First-principles data

With RPBE, we obtain for a single Cu adatom on a (1×1) Co bilayer on Cu(100) (remark: not checked against measurements; the added element's arrangement is assumed) a hopping diffusion barrier in the easiest direction of 0.406 eV and a barrier for exchange with a surface atom of 0.978 eV. Calculations on a single W adatom on Ru(0001) with r2SCAN+rVV10 (remark: this method missed its lab check on barriers) yield a hopping diffusion barrier in the easiest direction of 0.652 eV.